Compound; System; Method; Remark; Result
α-cristobalite SiO2(101) with 4.9 single silanols per nm²; "band of the Hf-N stretch of N bonded to two C, Hf and Zn (mixed with the skeletal bend at N bonded to two C, Hf and Zn; skeletal bend at Zn bonded to N and three O; one mode per cell) at the reacting site after the step Zn-O-H* + Hf(NMe2)4 → Zn-O-Hf(NMe2)3* + HNMe2 (earlier: ZnMe2 binds at O-H and loses Me as CH4, then H2O replaces the grafted group's Me with OH, releasing CH4), 1.6 nm² cell"; rev-vdW-DF2; the product may have lower forms; mean length of the stretching bonds 2.186 Å
clean (0001) surface of ruthenium; "band of the C-H stretch of CH3 bonded to C (the higher in wavenumber of 2 such; one mode per cell) at the reacting site after the step AlMe2(OiPr) → AlMe(OiPr)* + Me*, lateral cell size 1.0 nm²"; r2SCAN+rVV10; the product may have lower forms; "mean length of the stretching bonds 1.095 Å; Cartesian force constant between the bond's two atoms (along the bond) 29.5 eV/Å²"
silicon (100)-(2×1) surface with one OH group and one hydrogen atom per dimer and the groups lined up on one side of the row; "band of the Hf-O stretch of O bonded to Hf and Si (mixed with the motion of the slab's own bonds; Si-O stretch of O bonded to Hf and Si; one mode per cell) at the reacting site after the step O-H* + Hf(NEtMe)4 → O-Hf(NEtMe)3* + HNEtMe, lateral cell size 1.2 nm²"; DFT (PBEsol); the product may have lower forms; mean length of the stretching bonds 1.959 Å
β-Si3N4(0001) with 6.0 NH2 and 6.0 NH per nm²; "band of the antisymmetric Si-C stretch of CH3 bonded to Si (mixed with the rock of CH3 bonded to Si; 2 modes per cell) at the reacting site after the step N-H* + SiMe3Cl → N-SiMe3* + HCl, 1.5 nm² cell"; r2SCAN+rVV10; the product may have lower forms; "mean length of the stretching bonds 1.873 Å; Cartesian force constant between the bond's two atoms (along the bond) 14.4 eV/Å²"